Within LDA, 3R-MoSSe (R3m) is found to have a bulk modulus K of 62 GPa.
Within rev-vdW-DF2, SnGeSeS (Pm) (4 + 4 superlattice) is found to have a volume per atom of 24.2 A^3/atom.
Zr2CN (P-6m2) was studied in PET-MAD-S 1.6 (machine-learned potential), where its volume per atom equals 12.6 A^3/atom.
Within PET-MAD-S 1.6 (machine-learned potential), Li2Ag3Au3 (P-6m2) (1 + 1 superlattice) is found to have an E_form of -0.25 eV/atom.
A sheet of In2GaSe4 was studied in PBE+D3(BJ) (remark: doubtful), where its electron work function equals 4.12 eV.
Within HSE06@PBE, a 2D sheet of indium monoselenide (two layers, parallel, Se over Se) is found to have a computed lowest direct bandgap of 1.880 eV.
Ti2InN MAX phase was studied in r²SCAN, where its volume per atom equals 14.4 A^3/atom.
NiPtFe2 (P4/mmm) (1 + 1 superlattice) was studied in MS2, where its electronic DOS in a window of about ±0.4 eV centered on the Fermi energy equals 0.628 states/eV per atom, its spin polarization near the Fermi level equals -45.41 % and its largest local spin magnetic moment μ_spin equals 2.859 μ_B.